Simulation summary

GaAlB2N4 in Cm, -0.8% biaxial strain in the (100) plane by r2SCAN -> ΔE vs. the undeformed cell 2.230 meV per atom, avg. in-plane stress (+ = tension) -5.031 GPa
β-cristobalite SiO2 in I-42d, +1.6% biaxial strain in the (001) plane by BEEF-vdW -> ΔE vs. the undeformed cell 0.650 meV per atom, avg. in-plane stress (+ = tension) 0.727 GPa
CdZnSe2 in R3m, -1% biaxial strain in the (0001) plane by r2SCAN -> ΔE vs. the undeformed cell 1.804 meV per atom, avg. in-plane stress (+ = tension) -1.033 GPa
LaH₂I in R3̄m, rhombohedral, +3% shear strain between [11-20] and [1-100] by PET-MAD-S 1.6+D3(BJ) (machine-learned potential) -> ΔE vs. the undeformed cell 2.075 meV per atom, σ_shear 1.077 GPa